First-principles data

CdMgSeTe (space group Pmn21), constrained to the HgMgSeTe lattice / r²SCAN / mean nearest-neighbour distance 2.666 Å / average distance from the Cd site to its 4 nearest neighbors 2.786 Å